According to HSE, La2Pt3PdSn2 [P3m1] has a density of states within about 0.2 eV of the Fermi level of 0.443 states/eV per atom.